Relaxed structures from a DFT study of the gas-phase oxidative addition CuCl + N2H4 → Cu(NH2)2Cl

They can include metastable forms and fragments. Learned potentials proposed many of the starting structures.

A free molecule (1 Cl, 1 Cu, 4 H and 2 N atoms, singlet), relaxed in ωB97X-D3(BJ):
8
pbc="F F F"
Cu -0.084 -0.005 -0.175
Cl -2.203 0.267 0.275
N 0.073 0.177 1.729
H -0.255 1.061 2.12
H -0.378 -0.551 2.284
N 0.817 -0.263 -1.708
H 0.928 -1.155 -2.177
H 1.104 0.468 -2.348
